Formula  Case  Method  Remark  Infrared intensity per cell for polarization perpendicular to the surface [km/mol]
α-cristobalite SiO2(101) with 4.9 single silanols per nm²  band of the antisymmetric C-H stretch of CH3 bonded to N (the higher in wavenumber of 2 such; 6 modes per cell) at the reacting site after the step O-H* + SiMe2(NMe2)2 → O-SiMe(NMe2)2* + CH4, 1.6 nm² cell  r2SCAN+rVV10  not checked against measurements; the product may have lower forms  31
H-saturated Si(100)-2×1 (two H per dimer, one on each Si)  band of the symmetric Mo-Cl stretch of Cl bonded to Mo (mixed with the motion of the slab's own bonds; one mode per cell) at the reacting site after the step Si-H* + MoCl5 → Si-MoCl4* + HCl, A_cell = 1.2 nm²  DFT (PBEsol)  not checked against measurements; the product may have lower forms; less sure, as it couples to atoms that were held  11